compound; space group; theory; remark; result
MgCdSnS3; P3m1; r2SCAN+D3(BJ); -; hole effective mass m_h* harmonically averaged over directions 0.563 m0
K4AuCl3; Pm-3m; PBEsol; -; "hole effective mass m_h* harmonically averaged over directions 3.623 m0; G_Hill 8.59 GPa; polycrystalline Young's modulus (Hill) 21.96 GPa; C11 38.84 GPa; C12 5.33 GPa; C44 5.30 GPa"
NaAuH2; R-3m; LDA; doubtful: it relaxed to a cell whose proportions differ from the given one's by over 8%; "hole effective mass m_h* harmonically averaged over directions 0.283 m0; G_Hill 7.07 GPa; polycrystalline Young's modulus (Hill) 19.87 GPa; C11 36.31 GPa; C12 28.95 GPa; C13 31.38 GPa"
Tl2In3Cl2Br3; Cm; PBEsol; doubtful; hole effective mass m_h* harmonically averaged over directions 0.302 m0
Rb6OTe2; P-3m1; LDA; doubtful; hole effective mass m_h* harmonically averaged over directions 1.002 m0
SrSnO2; Pmmn; r2SCAN+D3(BJ); -; hole effective mass m_h* harmonically averaged over directions 1.531 m0
Be2Ge2PBiAs2; C2; r²SCAN; -; "hole effective mass m_h* harmonically averaged over directions 0.151 m0; maximum zone-centre phonon frequency ω_max of the modelled cell 569.8 cm^-1; ΔE_mix vs. C2 Be2Ge2PAs3 and C2 Be2Ge2PBi3 24.59 meV/atom"
InAl2PAs2; I-4m2; LDA; -; "hole effective mass m_h* harmonically averaged over directions 0.205 m0; G_Hill 37.63 GPa; polycrystalline Young's modulus (Hill) 96.76 GPa; C11 134.6 GPa; C12 34.76 GPa"
Al3P2As; P3m1; r²SCAN; -; hole effective mass m_h* harmonically averaged over directions 0.335 m0
Ba3Sr3B2P2O6; P-6m2; r²SCAN; doubtful; hole effective mass m_h* harmonically averaged over directions 1.000 m0
Li2Mg2TlGaO6; C2; TASK; -; hole effective mass m_h* harmonically averaged over directions 1.079 m0
BaTaNO2; P4mm; mBJ; doubtful; hole effective mass m_h* harmonically averaged over directions 1.404 m0
Al4GeAs2Se; I-42m; AK13; doubtful; hole effective mass m_h* harmonically averaged over directions 0.394 m0
Ba4N2HI; R-3m; r2SCAN+D3(BJ)-ATM; -; hole effective mass m_h* harmonically averaged over directions 1.341 m0
NaLi2F3; I4/mmm; r²SCAN; -; hole effective mass m_h* harmonically averaged over directions 1.949 m0
SnAs2Te4; R-3m; r2SCAN+rVV10; doubtful: the gap is so narrow that the bands may be inverted; hole effective mass m_h* harmonically averaged over directions 0.118 m0